1. Gd2Hf4O11 [Cm]: DFT-r2SCAN magnetic moment 0.00 μB per atom
2. MgAu4Zn3 [P4/mmm]: DFT-r2SCAN magnetic moment 0.00 μB per atom
3. CoFe₂Te₃ [Pmmn]: DFT-r2SCAN magnetic moment 0.00 μB per atom
4. ScZr3Os4 [Im-3m]: DFT-PBEsol magnetic moment 0.00 μB per atom
5. Y3Cu2AuTe6 [P31m]: DFT-r2SCAN magnetic moment 0.00 μB per atom
6. Rb₅HoO₄ [Pmmn]: r²SCAN+rVV10 (remark: 4f moments left out) magnetic moment 0.00 μB per atom
7. Ba₂LaLuGa₂O₈ [P2₁]: DFT-r2SCAN magnetic moment 0.00 μB per atom
8. LiMg2SbP [Immm]: rev-vdW-DF2 magnetic moment 0.00 μB per atom